Computed values

silanol-terminated SiO2 (α-cristobalite, (101) face) with 4.9 single ≡Si–OH sites per nm², surface O atom (bonded to H and Si, and to Mo of the adsorbate; donating an H bond to O; 0.1 Å below the adsorbate-free surface's top heavy atom) beside the adsorbed product of the step O-MoCl4* + MeOH → O-MoCl3(OMe)* + HCl (earlier: MoCl5 binds at O-H and loses Cl as HCl), coverage 0.61 × 10¹⁴ cm⁻² | r2SCAN ΔSCF on r2SCAN+rVV10 geometries (remark: its lab check passed, but had no case like this; the product may have lower forms) | core-level O 1s binding energy (from the vacuum level of the adsorbate-free surface, calibrated to one measured line) 539.03 eV | core-level O 1s binding-energy shift (relative to the substrate's own line) 1.06 eV | initial-state part of the O 1s shift (relative to the substrate's own line) 1.16 eV | final-state (screening) part of the O 1s shift (relative to the substrate's own line) -0.10 eV